Simulation summary

[DFT (PBEsol)] PdCu₃Au [No. 8]: mean atomic volume = 13.4 Å3/atom
[EAM (force field)] Zr8Cu2FeNi [P422]: mean atomic volume = 18.0 Å3/atom
[DFT (PBEsol)] TaAu [P4/mmm]: mean atomic volume = 17.0 Å3/atom
[DFT (PBEsol)] WPt₃CuAg [No. 139]: mean atomic volume = 14.8 Å3/atom
[PET-OMAD-S (machine-learned potential)] Au₄Cu₂Li₂Zn [No. 12]: mean atomic volume = 14.4 Å3/atom
[DFT-LDA] Y₂VAsO₈ [No. 119]: mean atomic volume = 12.7 Å3/atom
[r2SCAN meta-GGA] AgIn₂AsTe₂ [No. 119]: mean atomic volume = 32.1 Å3/atom
[HSE06+D3] Bi3SbS2Se2Te2 [Pm]: mean atomic volume = 29.9 Å3/atom